Calculated properties

We ran r2SCAN+rVV10 on thallium barium uranium selenide (TlBaUSe<sub>4</sub>) (space group I4mm) and found that its magnetic moment per atom is 0.0 Bohr magnetons per atom. We ran r²SCAN on intermetallic Pt<sub>6</sub>Cu<sub>2</sub>Al (space group P4<sub>2</sub>/mnm) and found that its Pt–Al nearest-neighbor distance is 2.57 Å and its Pt–Cu nearest-neighbor distance is 2.65 Å.